DFT results

Crystal & Symmetry & Functional & Remark & E_form [eV atom⁻¹] \\
\hline
HfSnSe2Te2 & P-3m1 & HSE06+D3(BJ) & - & -0.7 \\
OsHBr6 & C2/m & PET-OMat-S+D3(BJ) (machine-learned potential) & - & -0.4 \\
MgBeSbH & P3m1 & PBEsol & - & -0.1 \\
Y3In2Al & P4/mmm & r²SCAN & - & -0.6 \\
LiSi2P3 & Imm2 & optB86b-vdW & - & -0.3 \\
Au4CuSn & Cmmm & PBEsol & - & 0.0 \\
Sr2FeO2F2 & I4/mmm & PBEsol & - & -2.8 \\
Ge7Si3 & R3m & r²SCAN & - & 0.0 \\
Sc4Cu3 & R-3m & PBEsol & - & -0.1 \\
ScCuIn & F-43m & MS-PBEl & - & -0.3 \\
TlHCl & I4/mmm & PET-MAD-S 1.6 (machine-learned potential) & - & -0.8 \\
YSc4InN6 & Pmmm & r²SCAN & - & -1.7 \\
TaNb2C3 & P-62c & rSCAN & doubtful: it includes the strain energy of another functional's geometry & -0.2 \\
NaTaSe2 & P-6m2 & PBEsol & - & -0.9 \\
Lu6TeS12 & R-3 & PBEsol & - & -1.6 \\
BaAg4La & F-43m & PBEsol & - & -0.1 \\
WIr3 & Pm-3m & OFR2 & - & -0.3 \\
Nb3C2 & R-3c & PBEsol & - & -0.6 \\
WIrO4 & Cmmm & HSE06 & - & -1.4 \\
V6PdSi & Pm-3 & TPSS & doubtful: it includes the strain energy of another functional's geometry & -0.3 \\
Rb2LiAsF6 & Fm-3m & r2SCAN+D3(BJ)-ATM & - & -2.7 \\
ScCuTe2 & P-42_1m & MACE-MPA-0 (machine-learned potential) & - & -0.8 \\
Mg2CdZn3O6 & P3m1 & LDA & doubtful: it includes the strain energy of another functional's geometry & -2.0 \\
ZrTiPbO2 & Cmcm & HSE06 & - & -2.1 \\
RuRh2In2Ga & I4/mmm & HSE06 & - & -0.6 \\
potassium auride & Cmcm & vdW-DF-cx & - & -0.2 \\
2H-vanadium(IV) selenide & - & r2SCAN+rVV10 & - & -0.9 \\
MAX-phase Zr2GaC & - & HSE06 & - & -0.9 \\
Bi2RuAlO6 & R-3 & PBEsol & - & -1.5 \\
In3Al2Ga2SbAs6 & Cm & N12 & - & -0.2 \\
CdPSeTe2 & C2/m & PET-OMat-S+D3(BJ) (machine-learned potential) & - & -0.1 \\
As2SSe2 & R-3m & r2SCAN+D3(BJ) & - & -0.1 \\